First-principles data

unbroken Ge-O bond near the GeO2-on-Ge(001) interface, 1.4 Å into the amorphous GeO2 from interface 1, total charge 0, reaction: Ge-O + H2 → Ge-H + H-O | RPBE (remark: one path at one site in one model; may include a change elsewhere in the stack; not checked against measurements) | E_IS relative to neutral site + H2(g): 0.38 eV | energy of the transition state with respect to the neutral site plus free H2: 1.95 eV | E_FS relative to neutral site + H2(g): 0.09 eV
oxygen vacancy near the a-HfO2/a-SiO2 interface (model 2), 1.2 Å into the amorphous SiO2 from interface 1, total charge 0, reaction: Si-Si + H2 → Si-H + H-Si | HISS (remark: one path at one site in one model; an end point may not be fully relaxed; may include a change elsewhere in the stack; not checked against measurements) | E_IS relative to neutral site + H2(g): -0.02 eV | energy of the transition state with respect to the neutral site plus free H2: 2.60 eV
regular Ga-O bond in the near-interface region of Al2O3 on the (110) surface of In0.5Ga0.5As, 0.0 Å into the amorphous Al2O3 from interface 1, the upper (110) face of In0.5Ga0.5As against Al2O3, total charge 0, reaction: Ga-O + H2 → Ga-H + H-O | r²SCAN+rVV10 (remark: one path at one site in one model; not checked against measurements) | E_IS relative to neutral site + H2(g): 0.20 eV | energy of the transition state with respect to the neutral site plus free H2: 0.81 eV | E_FS relative to neutral site + H2(g): 0.54 eV
regular Si–O bond near the SiO2/Ge(001) interface, 1.8 Å into the amorphous SiO2 from interface 1, total charge 0, reaction: Si-O + H2 → Si-H + H-O | HISS (remark: one path at one site in one model; may include a change elsewhere in the stack; not checked against measurements) | E_IS relative to neutral site + H2(g): 0.01 eV | energy of the transition state with respect to the neutral site plus free H2: 2.53 eV | E_FS relative to neutral site + H2(g): 1.11 eV
unbroken Si-O bond near the Si4O5N2-on-Si(001) interface, 1.3 Å into the Si from interface 2, total charge 0, reaction: Si-O + H2 → Si-H + H-O | RPBE (remark: one path at one site in one model; not checked against measurements) | E_IS relative to neutral site + H2(g): 1.34 eV | energy of the transition state with respect to the neutral site plus free H2: 2.41 eV | E_FS relative to neutral site + H2(g): 1.42 eV
regular bond between Zr and O near the interface of monoclinic ZrO2(001) on non-crystalline SiO2, 0.3 Å into the monoclinic ZrO2 from interface 1, total charge 0, reaction: Zr-O + H2 → Zr-H + H-O | HISS (remark: one path at one site in one model; not checked against measurements) | E_IS relative to neutral site + H2(g): 0.03 eV | energy of the transition state with respect to the neutral site plus free H2: 1.76 eV | E_FS relative to neutral site + H2(g): 1.11 eV
near-interface O vacancy at SiO2 on fully relaxed Si0.5Ge0.5(001), 0.1 Å into the Si0.5Ge0.5 from interface 1, total charge 0, reaction: Si-Si + H2 → Si-H + H-Si | hybrid DFT (HSE06) (remark: one path at one site in one model; the reactants have a lower arrangement; not checked against measurements) | E_IS relative to neutral site + H2(g): 0.74 eV
normal Ga-O bond in the near-interface region of SiO2 on the polar faces of GaN, 0.0 Å into the GaN from interface 1, the Ga face, (0001), of GaN against SiO2, total charge 0, reaction: Ga-O + H2 → Ga-H + H-O | hybrid DFT (HSE06) (remark: one path at one site in one model; an end point may not be fully relaxed; not checked against measurements) | E_IS relative to neutral site + H2(g): 0.06 eV | energy of the transition state with respect to the neutral site plus free H2: 0.15 eV | E_FS relative to neutral site + H2(g): -0.84 eV